{"compound": "F₂O₆P₂Zr", "space_group": "P3̄m1", "method": "r2SCAN+D4", "computed direct gap Eg^dir [eV]": 4.83}
{"compound": "Fe₈Al₂Si (iron aluminum silicide)", "space_group": "R3̄m", "method": "r²SCAN", "volume per atom [Å^3/atom]": 11.8}
{"compound": "Mn₃Cu intermetallic", "space_group": "C2/m", "method": "r²SCAN", "magnetic moment per atom [Bohr magnetons per atom]": 0.00}
{"compound": "KInTe₂ (potassium indium telluride)", "space_group": "I4/mcm", "method": "r2SCAN+rVV10", "decomposition energy ΔEd (compound minus competing phases) [meV atom⁻¹]": -93}
{"compound": "Ti6Ga2C", "space_group": "P4/mmm", "method": "GGA-PBEsol", "mass density [g/cm3]": 5.49, "decomposition energy ΔEd (compound minus competing phases) [meV atom⁻¹]": 40, "N(EF) [per eV per atom]": 1.01}
{"compound": "Co₂Ta₄Se₁₃ (cobalt tantalum selenide)", "space_group": "C2/m", "system": "(2 0 1̄) face, without spin polarization", "method": "r2SCAN+rVV10", "surface energy [J m⁻²]": 0.18}
{"compound": "CSiV₂", "space_group": "P6₃/mmc", "method": "r²SCAN", "mass density [g/cm3]": 5.27, "decomposition energy ΔEd (compound minus competing phases) [meV atom⁻¹]": 41, "cohesive energy of the solid [eV atom⁻¹]": 5.98, "N(EF) [per eV per atom]": 0.47}
{"compound": "CdZn₄O₅ (cadmium zinc oxide)", "space_group": "I4̄m2", "system": "(1 0 1) face", "method": "r²SCAN", "remark": "may be polar", "surface energy [J m⁻²]": 1.19}
{"compound": "CaCdO2", "space_group": "Pnma", "method": "r²SCAN", "K0 [GPa]": 127}
{"compound": "SrLa₂O₄ (strontium lanthanum oxide)", "space_group": "Pnma", "method": "HSE", "computed energy gap [eV]": 4.71}
{"compound": "Ti₃Cu₄Al₂ intermetallic", "space_group": "P3̄m1", "system": "(0001) face", "method": "r²SCAN", "surface energy [J m⁻²]": 2.00}
{"compound": "ScZr₃N (scandium zirconium nitride)", "space_group": "Pm3̄m", "system": "dilute limit of Au doping", "method": "r²SCAN", "dissolution energy of gold [eV]": -1.39, "heat of solution of gold at its solubility limit [eV]": 0.52, "ΔV per Au atom [Å^3]": -7.0}
{"compound": "NaPrSe2", "space_group": "R-3m", "method": "HSE", "remark": "4f levels left out", "computed direct gap Eg^dir [eV]": 3.26}
{"compound": "Sc₄ZrN₅ (scandium zirconium nitride)", "space_group": "I4/mmm", "method": "r²SCAN", "volume per atom [Å^3/atom]": 11.5}
{"compound": "Ag₂CrF₇Ni weberite", "method": "r2SCAN+U", "G [GPa]": 30, "elastic modulus (E) [GPa]": 81}
{"compound": "GdCuAl intermetallic", "space_group": "P6̄2m", "method": "r²SCAN", "G [GPa]": 48, "elastic modulus (E) [GPa]": 121}
{"compound": "ZrVN (zirconium vanadium nitride)", "space_group": "P4/nmm", "system": "(0 0 1) face", "method": "r²SCAN", "remark": "on (001), next to Zr", "dissociative adsorption barrier of gas-phase CO₂ (r2SCAN) [eV]": 0.26, "r2SCAN E_act for CO₂_ads dissociation [eV]": 1.14, "TS energy for CO₂ bond scission calculated with the r2SCAN meta-GGA [eV]": 0.26, "energy of dissociatively adsorbed CO₂ with adjacent fragments, using the r²SCAN functional [eV]": 0.12}
{"compound": "Cd₂Cl₂P", "space_group": "P2₁/c", "method": "r2SCAN+rVV10", "ΔHf [eV atom⁻¹]": -0.93}
{"compound": "BaSnF₆ (barium tin fluoride)", "space_group": "R3̄", "system": "Ga on the Sn site (GaSn)", "method": "r2SCAN, against HSE06's band edges", "distance of the deepest charge transition level from the closer band edge [eV]": 3.19, "dopant acceptor ionization energy EA − EV [eV]": 3.19}
{"compound": "Cu3GeS4", "space_group": "I-42m", "method": "r2SCAN+rVV10", "mass density [g/cm3]": 4.58, "decomposition energy ΔEd (compound minus competing phases) [meV atom⁻¹]": -17, "cohesive energy of the solid [eV atom⁻¹]": 4.03, "N(EF) [per eV per atom]": 0.57}
{"compound": "Bi25AlO40", "space_group": "P23", "system": "no spin", "method": "r²SCAN", "mass density [g/cm3]": 9.13, "cohesive energy of the solid [eV atom⁻¹]": 3.97}
{"compound": "Bi₈Ge₇MoTe₂₀", "space_group": "Cm", "method": "r2SCAN+rVV10", "ΔHf [eV atom⁻¹]": -0.12}
{"compound": "La3Pd7Ge4", "space_group": "C2/m", "method": "r²SCAN", "volume per atom [Å^3/atom]": 19.2}
{"compound": "BaRuB (barium ruthenium boride)", "space_group": "P4/nmm", "method": "r²SCAN", "computed energy gap [eV]": 0.00}